DFT results

Within r2SCAN, the bismuth ruthenium iron oxide Bi$_2$RuFeO$_6$ (#146) (+1.5% uniaxial strain along [0001]) is found to have an electronic density of states near the Fermi level (within about 0.2 eV) of 0.502 states/eV per atom, a spin polarisation in the vicinity of the Fermi level of 61.71 % and a maximum local spin moment of 3.963 μ_B.
the tungsten chromium aluminum carbide WCr$_3$Al$_2$C$_2$ (#156) was studied in PET-OMat-S (machine-learned potential), where its cell volume per atom equals 11.8 A^3/atom.
Zn2Ga3AlO8 (R-3m) was studied in PBEsol, where its lattice constant a equals 5.877 Å, its c equals 14.28 Å, its ρ equals 5.770 g cm⁻³, its average distance from each atom to its closest neighbor equals 1.952 Å, its minimum first-shell distance around Zn equals 1.963 Å and its maximum first-shell bond length around zinc equals 1.971 Å.
Within PBEsol, the lithium tin tungsten oxide Li$_2$SnWO$_6$ (#83) (at 5 GPa) is found to have a calculated electronic band gap of 2.43 eV.
ordered ZnS$_{0.75}$Se$_{0.25}$ (#6) was studied in Stillinger-Weber (force field), where its cell volume per atom equals 20.7 A^3/atom.
Within r2SCAN, reidite (ZrSiO4) (I41/a) (+1% biaxial strain in the (100) plane) (remark: doubtful) is found to have an electron effective mass of 3.77 m_e.
Within PBE, Sc5InN6 (P2/m) (+2.4% biaxial strain in the (001) plane, other dimensions held) is found to have a calculated direct band gap of 0.517 eV.
FeCoPtNi (Pmmm) (-1.5% uniaxial strain along [010]) was studied in PBEsol, where its lattice constant a equals 3.615 Å, its b equals 3.562 Å, its c equals 3.712 Å, its ρ equals 12.80 g cm⁻³, its average distance from each atom to its closest neighbor equals 2.538 Å and its minimum first-shell distance around Ni equals 2.538 Å.